Compound, Symmetry, System, Functional, Remark, Result
Ta2V3Si, P63/mmc, r2SCAN structure, r2SCAN+SOC + Boltzmann transport with a constant mean free path, not checked against measurements, transverse orbital magnetoresistance Δρ/ρ at Bλ = 100 T nm (averaged over three axes) 3.0 %; transverse orbital magnetoresistance Δρ/ρ at Bλ = 1000 T nm (averaged over three axes) 59 %; ordinary (orbital) longitudinal magnetoresistance averaged over three axes at a field–mean-free-path product of 100 T nm 0.98 %; ordinary (orbital) longitudinal magnetoresistance averaged over three axes at a field–mean-free-path product of 1000 T nm 20 %
one Fe atom on a substrate-free 1T-TiS2 single layer with an isolated S vacancy in the upper atomic plane of S, -, -, RPBE on r2SCAN+rVV10 geometries, the same calculation in r2SCAN+rVV10 missed its lab check, "adsorption energy at the most stable site, relative to the isolated atom (positive = bound) 3.63 eV; ΔETS for atom permeation, referenced to the gas-phase atom -1.90 eV; most favourable site energy, adatom on the perfect sheet taken as zero 0.14 eV; energy of the penetration transition state referenced to the adatom on the pristine sheet 1.87 eV"